HSE06 predicts that a neutral As-on-P antisite (site 2 of 3) in Ga6P5As (P2) (24-atom cell) has a computed largest spacing between adjacent energy levels near the Fermi level of 2.154 eV and a computed energy gap between occupied and unoccupied states of 2.154 eV.
HSE03 predicts that Zr6CuSb2 (zirconium copper antimonide) (P-62m) has a mean density of states in a window of roughly ±0.4 eV centred on E_F of 0.651 states/eV per atom.
GGA-PBEsol gives a (1 0 1) slab of tetragonal thallium monosulfide (I4/mcm) (5.1 Å thick) an electron affinity χ of 3.60 eV.
GGA-PBEsol gives a (1 1 0) slab of InNiBi intermetallic (F-43m) (9.0 Å thick) a surface energy per unit area of 0.64 J/m^2.
GGA-PBEsol gives a neutral chromium vacancy (V_Cr) (14-fold site) in Cr8Ru intermetallic (I4/mmm) (supercell size: 27 atoms, chemical potential limit: Ru-rich) a formation enthalpy of 2.08 eV.
GGA-PBEsol gives a cobalt atom occupying a nickel lattice site (Co_Ni) in MgNi2O4 (magnesium nickel oxide) (Cmcm) (1 out of 12) a substitutional energy of -0.73 eV.
r²SCAN gives a (1 0 1) slab of LaNi4Si2 (lanthanum nickel silicide) (I4/mcm) (7.7 Å thick) an electron work function of 3.55 eV.
HISS predicts that a film, in (100) orientation, of SrSiAs2O8 (film thickness ~12 Å, plane indexed on the ordered lattice) has a computed band gap of 0.21 eV.